Simulation summary

cyclopentadiene/Mo(110) adsorption system | detailed balance with unit sticking on optB88-vdW//rev-vdW-DF2 (remark: the same calculation in rev-vdW-DF2 missed its lab check on binding energies) | log10 of the rate constant for desorption in s⁻¹ at 200 °C -7.2 | log10 of the rate constant for desorption in s⁻¹ at 300 °C -2.8 | log10 of the rate constant for desorption in s⁻¹ at 400 °C 0.3
CF2CO adsorbed on Ru(0001) | detailed balance with unit sticking on RPBE//rev-vdW-DF2 (remark: the same calculation in rev-vdW-DF2 missed its lab check on binding energies) | log10 of the rate constant for desorption in s⁻¹ at 200 °C -4.3 | log10 of the rate constant for desorption in s⁻¹ at 300 °C -0.4 | log10 of the rate constant for desorption in s⁻¹ at 400 °C 2.4
CH3C(CH2)CH3(ads) on Si-terminated MoSi2(112), tetragonal phase | detailed balance with unit sticking on r2SCAN+rVV10//rev-vdW-DF2 (remark: the same calculation in rev-vdW-DF2 missed its lab check on binding energies) | log10 of the rate constant for desorption in s⁻¹ at 200 °C 4.4 | log10 of the rate constant for desorption in s⁻¹ at 300 °C 6.7 | log10 of the rate constant for desorption in s⁻¹ at 400 °C 8.4